Computed values

Task: estimate the PBEsol on HSE06 geometries result for vanadium (V, which isn't a vacancy) on Si's site in 3C-SiC (space group F-43m) (3C polytype, charge -1, spin 1, about Td symmetry, nucleus: Si with 4 C at 1.88 to 1.89 Å, 4.35 Å from the atom with the most spin, mean of 6 alike) (remark: not a gapped ground state in this method; the isotropic part lacks core polarization).
Answer: Fermi-contact hyperfine coupling a for silicon-29 -0.39 MHz and axial component b of the ²⁹Si hyperfine tensor (A∥ = a + 2b) -0.12 MHz